formula  space group  case  functional  remark  result
MnFePd<sub>3</sub>Ni<sub>3</sub>  C2/m, No. 12  -  SevenNet-0 (machine-learned potential)  -  B<sub>0</sub> 122 GPa
Li<sub>2</sub>TlAsS<sub>4</sub>  I-42m, No. 121  +1% biaxial strain in the (100) plane  r2SCAN  -  median energy of optical excitations 5.913 eV; E(ε) − E(0) 0.636 meV/atom; ⟨σ<sub>∥</sub>⟩ (tension positive) 0.428 GPa
HfPdRuGa  F-43m, No. 216  on the lattice of HfPdNiGa  WC  -  electronic DOS in a window of about ±0.2 eV centered on the Fermi energy 0.640 states/eV per atom; Fermi-surface average of v<sub>F</sub> 4.165 10⁵ m/s
AlGa<sub>3</sub>S<sub>4</sub>Br<sub>4</sub>  Cm, No. 8  on the lattice of AlGa3S4I4  r²SCAN+D3(BJ)  -  m<sub>e</sub>* 0.47 m_0
La<sub>3</sub>Pt<sub>2</sub>AuIn<sub>3</sub>  P-62m, No. 189  -  PBEsol  without LO-TO splitting  top zone-centre optical mode 151 cm-1
blue gold (AuIn<sub>2</sub>)  -  +0.75% uniaxial strain along [111]  PBEsol  -  electronic DOS in a window of about ±0.2 eV centered on the Fermi energy 0.344 states/eV per atom; Fermi-surface average of v<sub>F</sub> 11.57 10⁵ m/s; E(ε) − E(0) 0.086 meV/atom; σ (uniaxial, tension positive) 0.321 GPa
HfRuGe  P-6m2  -  LDA  -  electronic DOS in a window of about ±0.2 eV centered on the Fermi energy 0.654 states/eV per atom; Fermi-surface average of v<sub>F</sub> 4.663 10⁵ m/s
Sc2PdCu  P4/mmm  -  r2SCAN  -  θ<sub>D</sub> from elastic constants 332.5 K